First-principles data

Calculations on a substrate-free Hf0.5Zr0.5O2 film 6 cation layers thick, cut parallel to the (010) plane of the monoclinic P21/c crystal (ordering: alternating Hf/Zr planes, surface substitution: O → NH, 2 per face per cell, cell area: 27 Å²) with r²SCAN+rVV10 (remark: not checked against measurements; sensitive to the arrangement of H) yield a size of the vacuum-level shift from one face to the other of 0.01 eV and an IE shift vs. bare film (from bulk E_v, avg. of both faces) of -2.32 eV.
Calculations on a free-standing cubic (P-43m) ZrO2(111) slab with 5 cation layers (2 O replaced by NH on each surface per 45 Å² cell) with r²SCAN+rVV10 (remark: not checked against measurements; the film left that phase as it relaxed, and what it became depends on the search; sensitive to the arrangement of H) yield a size of the vacuum-level shift from one face to the other of 0.00 eV.
Calculations on a free-standing (100) film of 6 cation layers cut from monoclinic (P21/c) HfO2 (with 4 H2O taken up on each face per 27 Å² cell) with PBEsol on r²SCAN+rVV10 geometries (remark: not checked against measurements; some molecules are loosely bound and turn easily; sensitive to the arrangement of H) yield a size of the vacuum-level shift from one face to the other of 0.01 eV.